DFT results

crystal; system; method; remark; Gibbs free energy change for the reaction at 25 °C [kJ mol⁻¹]
reaction H2O + Ge(OH)3(OSiH3) → SiH3(OH) + Ge(OH)4 in aqueous solution; undissociated solutes at 1 mol L⁻¹ in pure water, no explicit solvent molecules; PBE0-D3(BJ)/SMD//B3LYP-D4; checked against only a few measurements; 0.3
reaction CH3C(O)OOH + GeF2(SiH3)2 → CH3COOH + GeF2(SiH3)(OSiH3) in aqueous solution; undissociated solutes at 1 mol L⁻¹ in pure water, no explicit solvent molecules; ωB97M-V/C-PCM//B3LYP-D4; checked against only a few measurements; -452.3